r2SCAN gives Ba3Ni2O5 (Cmmm) a magnetic moment of 0.09 Bohr magnetons per atom.